Calculated properties

- chalcopyrite AgGaSe2, (110) facet, film thickness 4.2 Å: HSE ionization potential (IP) 6.65 eV